First-principles data

Within PBEsol, the (100) surface of SnGeO4 (space group Cmmm) (9.7 Å film) is found to have a calculated band gap of 0.65 eV.
Na$_{2}$TaNbO$_{6}$ (space group R3) was studied in MACE-MPA-0+D3(BJ) (machine-learned potential), where its transverse speed of sound in a polycrystal equals 2.833 km/s and its elastic Debye temperature equals 399.8 K.